ScNiSi [Pnma]; DFT-r2SCAN; formation enthalpy -0.91 eV atom⁻¹
YCoGe [Pnma]; DFT-r2SCAN; density 6.83 g cm⁻³; E_hull (compound itself excluded from the hull) 26 meV atom⁻¹; atomisation energy per atom 4.87 eV atom⁻¹; total density of states (TDOS) at E_F 0.46 per eV per atom
Y8BiSc18N27(10-12) surface [P-3m1]; DFT-r2SCAN; surface energy σ 2.37 J m-2
Bi2SiS4 [R-3m]; HSE06+D3; net magnetic moment μ 0.00 μB/atom